crystal & method & valence offset (film less substrate) [eV] & conduction offset (film less substrate) [eV] \\
\hline
Fm-3m Rb2TeCl6(100) on P63mc CdSe(11-20), fit 2 & r2SCAN+rVV10 with HSE06 band edges & -0.879 & 0.739 \\
KTaO$_3$(110) [Pm-3m] deposited on CuInSe$_2$(110) [I-42d] & r2SCAN+rVV10 with HSE06 band edges & -2.87 & -0.178 \\
BeO(11-20) [P6$_3$mc] deposited on InSb(110) [F-43m] & r2SCAN+rVV10 with HSE06 band edges & -4.01 & 5.37 \\
I-42d CuAlS2(110) on P-1 In4Sn3O12(001) & r2SCAN+rVV10 with HSE06 band edges & 2.31 & 2.66 \\